DFT results

1. YSc$_{2}$In$_{3}$Te$_{4}$S$_{2}$ (C2, monoclinic): r2SCAN+SOC formation energy per atom -1.2 eV/atom
2. CsBiS$_{2}$ (R3m, rhombohedral): vdW-DF2 formation energy per atom -0.9 eV/atom